DFT results

SbGaS2Te [Imm2, No. 44] (at p = 4 GPa) was studied in PBE0, where its computed lowest direct band-gap energy E_dir equals 1.071 eV.